Computed values

At the PBE+U level, tetragonal Cu2FeF4 [No. 91] shows an atomic volume of 14.6 Å3/atom.
At the GGA-PBE level, Co2SeS [P-6m2] shows an atomic volume of 13.6 Å3/atom.
According to PBE+D3(BJ), rhombohedral In3Al4P3As4 [No. 160] (under 4.5 GPa pressure) has a harmonic mean of the directional hole effective masses of 0.292 m0.
At the PET-OMat-S (machine-learned potential) level, Sn2Pb2CGe3 [R3m] shows a C44 of 19.69 GPa, a Poisson's ratio ν_H in the Hill approximation of 0.295, a polycrystalline P-wave velocity of 3.360 km/s, a S-wave velocity of the polycrystalline material of 1.811 km/s and a Debye temperature (elastic) of 197.7 K.
At the GGA-PBEsol level, LiAuF6 [R-3] (+1.6% biaxial strain in the (0001) plane) shows a lowest zone-center optical phonon frequency (negative if imaginary) of 99.96 cm-1.
According to GGA-PBEsol, alpha-quartz beryllium fluoride [No. 152] ((0001) in-plane biaxial strain of +0.75%) (remark: without LO-TO splitting) has a top zone-centre optical mode of 855 cm-1.
At the GGA-PBEsol level, CaSi2 [Pnma] (on the lattice of BaSi2) shows a mean nearest-neighbor separation of 2.697 angstrom and a d_avg (Ca site to first-shell neighbours) of 3.461 angstrom.
At the SevenNet-l3i5 (machine-learned potential) level, AlB2-type scandium diboride [No. 191] (uniaxial [11-20] strain of +2%) (remark: without LO-TO splitting) shows a top zone-centre optical mode of 590 cm-1.